First-principles data

orthorhombic Co47Ga16Sb in Fmm2, No. 42 | r2SCAN meta-GGA | density ρ: 8.94 g/cm^3 | E_hull (compound itself excluded from the hull): 28 meV atom⁻¹ | cohesive energy: 4.29 eV/atom | DOS(E_F): 0.60 per eV per atom
half-Heusler ZrRuSb | r2SCAN meta-GGA | density ρ: 8.28 g/cm^3 | E_hull (compound itself excluded from the hull): 60 meV atom⁻¹ | cohesive energy: 5.49 eV/atom | DOS(E_F): 1.32 per eV per atom
rhombohedral ZrNbC2 in R-3m, No. 166 | DFT (PBEsol) | density ρ: 7.33 g/cm^3 | DOS(E_F): 0.31 per eV per atom
orthorhombic ScTi3N in Pmn2_1, No. 31 | r2SCAN meta-GGA | density ρ: 4.27 g/cm^3 | E_hull (compound itself excluded from the hull): 86 meV atom⁻¹ | cohesive energy: 5.37 eV/atom | DOS(E_F): 0.71 per eV per atom
monoclinic ScSe2 in C2/m, No. 12 | r2SCAN meta-GGA | density ρ: 4.85 g/cm^3 | E_hull (compound itself excluded from the hull): 97 meV atom⁻¹ | cohesive energy: 4.57 eV/atom
triclinic CuIn24As7Te24 in P1, No. 1 | r²SCAN+rVV10 | density ρ: 5.70 g/cm^3 | E_hull (compound itself excluded from the hull): 52 meV atom⁻¹ | cohesive energy: 3.02 eV/atom
monoclinic Hf6N5 in C2/m, No. 12 | r2SCAN meta-GGA | density ρ: 13.67 g/cm^3 | E_hull (compound itself excluded from the hull): 36 meV atom⁻¹ | cohesive energy: 7.39 eV/atom | DOS(E_F): 0.33 per eV per atom
monoclinic Mg2NbN3 in C2/c, No. 15 | r2SCAN meta-GGA | density ρ: 4.15 g/cm^3 | E_hull (compound itself excluded from the hull): -164 meV atom⁻¹ | cohesive energy: 5.28 eV/atom